{"formula": "Mg3ZnSi2O8", "sg": "Cm", "xc": "SevenNet-0+D3(BJ) (machine-learned potential)", "remark": "doubtful: the cell and its end members may not have kept one structure", "mixing enthalpy with respect to Cmc21 Mg₂SiO₄ and Cmc21 Zn₂SiO₄ [meV atom⁻¹]": -2.567}